Q: What does r2SCAN+rVV10 give for the FeCo(110) [Pm-3m]/NaMgAs(101) [P4/nmm] interface (remark: this method failed a lab check: work of separation)?
A: The work of separation is 1.29 J/m².